Simulation summary

monoclinic hafnium(IV) oxide (space group P21/c), defect pair of carbon on the oxygen site and a vacant oxygen site, on O bonded to 4 Hf at 2.20 Å on average and O bonded to 3 Hf at 2.08 Å on average, magnetization 1 μB per cell at charge -1 and 0 μB per cell at charge -2, not the lowest-energy form at charge -2 by DFT-r2SCAN (remark: such barriers missed their lab check, and real ones can be far lower) → classical e⁻ capture barrier (CCD curve crossing, q_initial = -1) 0.07 eV, ΔE_b for e⁻ capture (Marcus), initial charge state -1 0.07 eV
4H-carborundum, defect pair of germanium on the silicon site and a vacant silicon site, Si(h)–Si(h) pair, M = 3 μB (q = -1), M = 2 μB (q = -2), metastable at q = -2 by DFT-HSE06 (remark: the spin is unsure; the pair isn't bound at some charges; from an extrapolated curve; such barriers missed their lab check, and real ones can be far lower) → classical e⁻ capture barrier (CCD curve crossing, q_initial = -1) 0.08 eV
rhombohedral LaAlO3 (space group R-3c), Co on Al's site, net spin 3 μB at charge -1 and 2 μB at charge -2 by DD-r2SCAN (remark: a lower electronic state was found; such barriers missed their lab check, and real ones can be far lower) → classical e⁻ capture barrier (CCD curve crossing, q_initial = -1) 0.08 eV, ΔE_b for e⁻ capture (Marcus), initial charge state -1 0.08 eV
bixbyite In2O3 (space group Ia-3), Sn on In's site next to a vacancy of In, on the In site with 6 O neighbours at a mean 2.18 Å and the In site with 6 O neighbours at a mean 2.19 Å, net spin 2 μB at charge +2 and 1 μB at charge +1 by DD-r2SCAN (remark: such barriers missed their lab check, and real ones can be far lower) → classical e⁻ capture barrier (CCD curve crossing, q_initial = +2) 0.30 eV, ΔE_b for e⁻ capture (Marcus), initial charge state +2 0.35 eV
B1 magnesium monoxide, cobalt on the magnesium site, total magnetization (μB): 2 for q = +1, 3 for q = 0, metastable minimum for q = +1 by DFT-r2SCAN (remark: a lower electronic state was found; such barriers missed their lab check, and real ones can be far lower) → classical e⁻ capture barrier (CCD curve crossing, q_initial = +1) 1.67 eV, ΔE_b for e⁻ capture (Marcus), initial charge state +1 2.19 eV, classical activation energy for hole capture at charge 0, from the CC diagram 0.00 eV, Marcus barrier for hole capture in charge state 0 0.00 eV
monoclinic zirconium(IV) oxide, nitrogen at an interstitial site, total magnetization (μB): 1 for q = 0, 0 for q = -1, metastable minimum for q = 0 by DFT-r2SCAN (remark: one charge is never the lowest (negative U); the host also self-traps holes; from an extrapolated curve; such barriers missed their lab check, and real ones can be far lower) → classical activation energy for hole capture at charge -1, from the CC diagram 0.06 eV
alpha-quartz silicon(IV) oxide (space group P3221), defect pair of sulfur on the oxygen site and hydrogen at an interstitial site, total magnetization (μB): 0 for q = +1, 1 for q = 0, metastable minimum for q = 0 by HISS (remark: a lower electronic state was found; one charge is never the lowest (negative U); one vibration describes it poorly; from an extrapolated curve; such barriers missed their lab check, and real ones can be far lower) → classical e⁻ capture barrier (CCD curve crossing, q_initial = +1) 0.01 eV
wurtzite aluminium nitride (space group P63mc), defect pair of hafnium on the aluminum site and a vacant nitrogen site, overall spin moment 1 μB when the defect charge is +1, 2 μB when it is 0 by DFT-r2SCAN (remark: from an extrapolated curve; such barriers missed their lab check, and real ones can be far lower) → classical activation energy for hole capture at charge 0, from the CC diagram 1.85 eV